First-principles data

At the DFT-r2SCAN level, rhombohedral AgBC4PN3 [R3m, #160] (uniaxial strain ε = -1.2% along [11-20]) shows an E_strain of 0.119 meV per atom and a tension-positive uniaxial stress of -0.110 GPa.
According to OFR2, tetragonal TaNbCo4Mo2 [P-4m2, #115] (+1% biaxial strain parallel to (001)) has an average DOS within approximately ±0.2 eV of the Fermi level of 1.345 states/eV per atom.
According to PET-OMat-S (machine-learned potential), tetragonal Ti4CoCu8Al3 [P4/mmm, #123] (-0.8% biaxial strain parallel to (001)) has a V/N of 13.6 Å³ per atom.
At the vdW-DF3-opt1 level, orthorhombic CsAgZnSe2 [Cmme, #67] (fixed CsAuZnSe2 cell) shows a calculated Eg^dir of 1.935 eV.
At the HSEsol level, Mn5FePt2Ni8 [P-1] (-2% biaxial strain in the (001) plane) shows a magnetic moment per atom of 1.78 μ_B/atom.
According to DFT-PBEsol, tetragonal ScPt2Ga7 [I4/mmm, #139] (under biaxial strain of +2.4% in the (110) plane, other dimensions fixed) (remark: doubtful) has an E_strain of 13.59 meV per atom.
At the DFT-PBEsol level, δ-AuSn [P63/mmc] (+1.5% uniaxial strain along [0001]) (remark: doubtful) shows an E_strain of 2.132 meV per atom.
According to DFT-r2SCAN, PdAu6Ga [I4/mmm] has a compression modulus of 149 GPa.
According to DFT-HSE06, tetragonal Co2CuAl3 [P4/mmm, #123] (+0.75% biaxial strain parallel to (100)) has a V/N of 11.9 Å³ per atom.
At the DFT (LDA) level, monoclinic CsRb2I3Br6 [C2/m, #12] (remark: doubtful: it includes the strain energy of another functional's geometry) shows an E_f of -1.27 eV atom⁻¹.
According to DFT-HSE06, NpZn3 [Pm-3m] (remark: not the ground state) has a calculated band gap of 0.00 eV.
According to DFT-HSE06, monoclinic SrCaZr3O8 [Cm, #8] has a calculated Eg^dir of 5.684 eV.
At the MS2 level, CoPtNi2Si4 [Pm] (+1% uniaxial strain along [100]) shows an average DOS within approximately ±0.2 eV of the Fermi level of 0.257 states/eV per atom.
At the PBEsol+DMFT level, tetragonal Nb2Ag [I4/mmm, #139] shows a calculated band gap of 0.00 eV.
According to HSE06+D3(BJ), monoclinic In2STe2 [P2/m, #10] has an average DOS within approximately ±0.2 eV of the Fermi level of 0.220 states/eV per atom.
According to DFT-PBEsol, CrFe3N4 [Pc] has a calculated band gap of 0.00 eV.